Computed values

Compound	System	Functional	Result
2H-aluminium nitride	Be(Al)-Mg(Al) complex, charge -1, spin 1/2, about Cs symmetry	DD-PBE0 on HSE06 geometries	net spin on all the Al atoms 0.00 electrons; net spin on all the Be atoms -0.01 electrons; net spin on all the Mg atoms 0.03 electrons; net spin on all the N atoms 0.97 electrons
θ-aluminium oxide	Hf(Al)-Mg(Al) complex, charge -1, spin 1/2, on the Al site with 6 O at a mean 1.93 Å and the Al site with 6 O at a mean 1.93 Å, about C1 symmetry	DD-PBE0 on HSE06 geometries	net spin on all the Al atoms 0.22 electrons; net spin on all the Hf atoms 0.43 electrons; net spin on all the Mg atoms 0.00 electrons; net spin on all the O atoms 0.35 electrons